Calculated properties

Hf3Zr3AuSb2 (space group #189) by r2SCAN meta-GGA => imaginary dielectric function ε2 (interband only) at 3 eV 12, imaginary dielectric function ε2 (interband only) at 5 eV 8.6